Ba4Hf2ZrTiS12 in I4mm; r2SCAN meta-GGA; hole mass (harmonic mean over directions): 0.591 m_e
Ba2Pb2Hf3ZrO12 in P-4m2; SCAN (remark: doubtful); hole mass (harmonic mean over directions): 1.585 m_e